DFT results

| compound | symmetry | functional | result |
|---|---|---|---|
| MnCu6Ga | P-6m2, hexagonal | r²SCAN | Mn 3d PDOS per atom integrated over occupied states 5.5; centroid of the occupied Mn 3d PDOS (E_F = 0) -3.50 eV; Cu 3d PDOS per atom integrated over occupied states 9.8; centroid of the occupied Cu 3d PDOS (E_F = 0) -3.39 eV; Ga 4s PDOS per atom integrated over occupied states 1.3; centroid of the occupied Ga 4s PDOS (E_F = 0) -7.40 eV |
| Ba2Hf3Se8 | C2/m, monoclinic | r2SCAN+rVV10 | ΔE_hull 75 meV atom⁻¹; cohesive energy of the solid 5.32 eV/atom; calculated density 6.07 g cm⁻³; E_form (SOC) -1.774 eV/atom |
| Li4AgBr5 | P3m1, trigonal | HSE | calculated E_gap 3.46 eV |
| Ba2Zn3Al2 | C2/m, monoclinic | r²SCAN | ε_1 at 633 nm -5.7; ε″(633 nm) 19 |
| Na3Sr | Immm, orthorhombic | r²SCAN | volume 43.2 Å³/atom |
| CoPtZn2 | P4/mmm | r²SCAN | shortest Co–Zn distance 2.63 angstrom; shortest Pt–Zn distance 2.63 angstrom |
| Cu3SnBr2F6 | C2/m, monoclinic | r2SCAN+U | calculated band gap including spin-orbit coupling 0.00 eV |
| C18H11F5 | P-1 | r2SCAN+rVV10 | enthalpy of formation -0.26 eV/atom |
| Ag2ZrS3 | C2/m | r²SCAN | ΔE_hull 29 meV atom⁻¹; cohesive energy of the solid 4.31 eV/atom; calculated density 5.15 g cm⁻³ |
| Ca3LaNi2 | C2/m | r2SCAN+rVV10 | magnetization 0.001 T; spin polarization of the density of states at the Fermi level 5 % |
| Ti2TeSe6 | C2/m | r2SCAN+rVV10 | stiffness matrix element C11 44.9 GPa; stiffness matrix element C12 17.6 GPa; stiffness matrix element C13 36.2 GPa; stiffness matrix element C22 104 GPa; stiffness matrix element C23 17.9 GPa; stiffness matrix element C33 58.8 GPa |
| LaMnNi3Al | P-6m2, hexagonal | r²SCAN | mean Bader charge on lanthanum atoms 1.39 e; mean Bader charge on manganese atoms 0.33 e; mean Bader charge on nickel atoms -1.02 e; mean Bader charge on aluminum atoms 1.35 e |
| Sr2MgZn3Ga4 | P-4m2, tetragonal | r²SCAN | hyperbolic bandwidth 0.00 eV; interband ε_2 averaged over 800–2500 nm 23 |
| Sc9In2Ga | P4/mmm, tetragonal | r²SCAN | plasma frequency 2.52 eV; rms Fermi velocity ⟨v_F²⟩^(1/2) 3.01 ×10⁵ m/s; ρλ 25.5 ×10⁻¹⁶ Ω m²; ω_p,min 2.31 eV; plasma frequency along the direction where it is highest 2.62 eV; product of bulk resistivity and mean free path (ρ_0λ) along the optimal axis 23.7 ×10⁻¹⁶ Ω m² |
| MnTiSb2O8 | Cmmm | r2SCAN+U shifted to the HSE06 gap | calculated energy difference ΔE (absorption onset minus band gap) 0.41 eV; lowest photon energy with direct absorption coefficient α_dir ≥ 10 μm⁻¹ 3.78 eV; optical absorption coefficient for vertical transitions at a wavelength of 589 nm 1.3 per μm; ideal solar conversion efficiency of a 0.5 micron thick PV cell without phonon-assisted absorption 16.9 % |
| V2Pt3Zn | P4/mmm | r²SCAN | enthalpy of formation -0.65 eV/atom |